Calculated properties

At the r²SCAN+rVV10 level, Cd(SH)I [Pmn21] shows an average Cd Bader charge of 0.98 e, an average H Bader charge of 0.05 e, an average S Bader charge of -0.51 e and an average I Bader charge of -0.51 e. At the r2SCAN level, ordered K₁.₅Na₀.₅AmO₃ [#15] shows an average K Bader charge of 0.82 e, an average Na Bader charge of 0.87 e, an average Am Bader charge of 2.22 e and an average O Bader charge of -1.29 e.